{"formula": "Pt3Sn4", "sg": "R-3m", "case": "neutral Pt vacancy (next to 1 Pt and 7 Sn), 28-atom cell", "xc": "DFT-r2SCAN", "density of states within about 0.4 eV of the Fermi level [states/eV per atom]": 0.348}
{"formula": "PtPd2Te6", "sg": "R-3", "case": "(10-11) surface, 11.3 Å film", "xc": "DFT-HSE06", "density of states within about 0.2 eV of the Fermi level [states/eV per atom]": 0.299}
{"formula": "tetragonal In2GaPSb2", "sg": "I-4m2", "case": "neutral Ga-site vacancy, vs. pure elements, 30 atoms/cell", "xc": "DFT-r2SCAN", "formation energy [eV]": 2.62}
{"formula": "tetragonal Cu8Sn", "sg": "I4/mmm", "xc": "r2SCAN+D3(BJ)", "volume [Å³ per atom]": 12.3}